DFT results

triclinic C16H15ClN2O in P-1, No. 2
functional: r²SCAN+rVV10 shifted to the HSE06 gap
n at 589 nm along the indicatrix axis 46° from the crystallographic c axis: 1.55
589 nm refractive index along an indicatrix axis inclined at 31° to a: 1.96
real part of the refractive index at 589 nm with the electric field 44° off the b axis: 2.69

tetragonal K2ZrI2Cl4 in I4/mmm, No. 139
functional: r²SCAN+rVV10 shifted to the HSE06 gap
no(589 nm): 1.93
real part of the refractive index for E ∥ c at 589 nm: 2.04